Compound, Functional, Remark, log10 of the forward rate constant in s⁻¹ at 200 °C, log10 of the forward rate constant in s⁻¹ at 300 °C, log10 of the forward rate constant in s⁻¹ at 400 °C, "300 °C reverse rate constant per site at unit coverages, log10(k/s⁻¹)"
CCCCC* dissociation into CCC* and C2* on Ru(0001), harmonic transition-state theory on RPBE//rev-vdW-DF2, "the barrier may be too low, as DFT didn't follow the whole path", 0.2, 2.4, 3.9, 1.3